{"compound": "Ca₄Ag₃Si", "space_group": "R3̄m", "method": "r²SCAN", "mean Bader charge (Ca) [e]": 1.34, "mean Bader charge (Ag) [e]": -1.15, "mean Bader charge (Si) [e]": -1.94}
{"compound": "Tl₂Cu₂Zr₃S₈", "space_group": "C2/m", "method": "r²SCAN", "mean Bader charge (Tl) [e]": 0.70, "mean Bader charge (Cu) [e]": 0.44, "mean Bader charge (Zr) [e]": 2.17, "mean Bader charge (S) [e]": -1.10}
{"compound": "LiBr·2H₂O", "space_group": "P2₁/c", "method": "r²SCAN+rVV10", "mean Bader charge (Li) [e]": 0.91, "mean Bader charge (O) [e]": -1.27, "mean Bader charge (H) [e]": 0.60, "mean Bader charge (Br) [e]": -0.76}
{"compound": "lithium superoxide", "space_group": "P2₁/c", "method": "r²SCAN", "mean Bader charge (Li) [e]": 0.90, "mean Bader charge (O) [e]": -0.45}
{"compound": "FrNbCl₆", "space_group": "C2/c", "method": "r²SCAN+rVV10", "mean Bader charge (Fr) [e]": 0.91, "mean Bader charge (Nb) [e]": 2.47, "mean Bader charge (Cl) [e]": -0.56}
{"compound": "Ca₂In₃", "space_group": "Fdd2", "method": "r²SCAN", "mean Bader charge (Ca) [e]": 1.35, "mean Bader charge (In) [e]": -0.90}
{"compound": "Sc₄GaGeN₂", "space_group": "P6̄m2", "method": "r²SCAN", "mean Bader charge (Sc) [e]": 1.63, "mean Bader charge (Ga) [e]": -1.27, "mean Bader charge (Ge) [e]": -1.26, "mean Bader charge (N) [e]": -1.99}
{"compound": "Y₃Co₄B₄N₃", "space_group": "I4/mmm", "method": "r²SCAN", "mean Bader charge (Y) [e]": 1.93, "mean Bader charge (Co) [e]": -0.19, "mean Bader charge (B) [e]": 0.34, "mean Bader charge (N) [e]": -2.13}
{"compound": "CsRb(NH2)2", "space_group": "Pm", "method": "r²SCAN+rVV10", "mean Bader charge (Cs) [e]": 0.80, "mean Bader charge (Rb) [e]": 0.83, "mean Bader charge (N) [e]": -1.33, "mean Bader charge (H) [e]": 0.26}
{"compound": "Nd₃Zn₁₁", "space_group": "Immm", "method": "r²SCAN", "mean Bader charge (Nd) [e]": 1.41, "mean Bader charge (Zn) [e]": -0.38}
{"compound": "Ni21Sn2P6", "space_group": "Fm-3m", "method": "r²SCAN", "mean Bader charge (Ni) [e]": 0.06, "mean Bader charge (Sn) [e]": 0.60, "mean Bader charge (P) [e]": -0.40}
{"compound": "Mn4GaAlC2", "space_group": "P-6m2", "method": "r²SCAN", "mean Bader charge (Mn) [e]": 0.67, "mean Bader charge (Ga) [e]": -0.30, "mean Bader charge (Al) [e]": 0.33, "mean Bader charge (C) [e]": -1.35}
{"compound": "Pt(PO₄)(OH)", "space_group": "P1̄", "method": "r²SCAN", "mean Bader charge (Pt) [e]": 1.80, "mean Bader charge (H) [e]": 0.65, "mean Bader charge (P) [e]": 3.87, "mean Bader charge (O) [e]": -1.26}
{"compound": "RaSr₃Pd₂O₄F₄", "space_group": "P4mm", "method": "r²SCAN", "mean Bader charge (Ra) [e]": 1.63, "mean Bader charge (Sr) [e]": 1.66, "mean Bader charge (Pd) [e]": 0.77, "mean Bader charge (O) [e]": -1.18, "mean Bader charge (F) [e]": -0.86}
{"compound": "ZrPdGa", "space_group": "P6₃/mmc", "method": "r²SCAN", "mean Bader charge (Zr) [e]": 1.42, "mean Bader charge (Pd) [e]": -1.17, "mean Bader charge (Ga) [e]": -0.25}
{"compound": "Ce₂RhIn₈", "space_group": "P4/mmm", "method": "r²SCAN", "mean Bader charge (Ce) [e]": 1.21, "mean Bader charge (Rh) [e]": -0.99, "mean Bader charge (In) [e]": -0.18}
{"compound": "LaPt₂Al₅", "space_group": "Immm", "method": "r²SCAN", "mean Bader charge (La) [e]": 1.56, "mean Bader charge (Pt) [e]": -4.29, "mean Bader charge (Al) [e]": 1.40}
{"compound": "K2LiVBr6", "space_group": "C2/m", "method": "r²SCAN+U+rVV10", "mean Bader charge (K) [e]": 0.87, "mean Bader charge (Li) [e]": 0.90, "mean Bader charge (V) [e]": 1.63, "mean Bader charge (Br) [e]": -0.71}
{"compound": "Th(SO₄)₂·9H₂O", "space_group": "P2₁/m", "method": "r²SCAN+rVV10", "mean Bader charge (Th) [e]": 3.03, "mean Bader charge (H) [e]": 0.64, "mean Bader charge (S) [e]": 4.09, "mean Bader charge (O) [e]": -1.34}
{"compound": "K2Cr2GeSe6", "space_group": "C2/m", "method": "r²SCAN+rVV10", "mean Bader charge (K) [e]": 0.80, "mean Bader charge (Cr) [e]": 1.28, "mean Bader charge (Ge) [e]": 1.08, "mean Bader charge (Se) [e]": -0.87}
{"compound": "Rb₂Al₂Si₃O₁₀", "space_group": "Fdd2", "method": "r²SCAN", "mean Bader charge (Rb) [e]": 0.90, "mean Bader charge (Al) [e]": 2.58, "mean Bader charge (Si) [e]": 3.33, "mean Bader charge (O) [e]": -1.70}
{"compound": "Na2Ca3US6", "space_group": "C2/m", "method": "r²SCAN", "mean Bader charge (Na) [e]": 0.86, "mean Bader charge (Ca) [e]": 1.52, "mean Bader charge (U) [e]": 2.15, "mean Bader charge (S) [e]": -1.40}
{"compound": "CuGaI₂Br₂", "space_group": "P1", "method": "r²SCAN+rVV10", "mean Bader charge (Cu) [e]": 0.47, "mean Bader charge (Ga) [e]": 1.19, "mean Bader charge (I) [e]": -0.33, "mean Bader charge (Br) [e]": -0.50}
{"compound": "Rb₃RuO₅", "space_group": "P3₁21", "method": "r²SCAN", "mean Bader charge (Rb) [e]": 0.87, "mean Bader charge (Ru) [e]": 2.29, "mean Bader charge (O) [e]": -0.98}